We ran DFT-PBEsol on arsenic replacing sulfur (As(S)) in ordered Mg0.5Zn0.5S (space group P-4m2, tetragonal) (on 1 of 16 sublattice sites) and found that its total spin moment m_s of the cell is 1 μB and its maximum local spin moment is 0.339 μB.